Simulation summary

With r2SCAN meta-GGA, we obtain for the C_Si defect near the SiO2/4H-SiC interface, polar-face model 3 (0.8 Å into the 4H-SiC from interface 1, the Si face, (0001), of 4H-SiC against SiO2, at a site bonded to 3 C + 1 O) (remark: one site in one model; one charge is only metastable; its rebonding leaves an atom further out short of a bond; the same calculation in HSE06 missed its lab check) a trap energy ET − EV for the +2/+1 transition, with EV of 4H-SiC of -0.33 eV and a trap energy ET − EV for the +2/0 transition, with EV of 4H-SiC of -0.31 eV.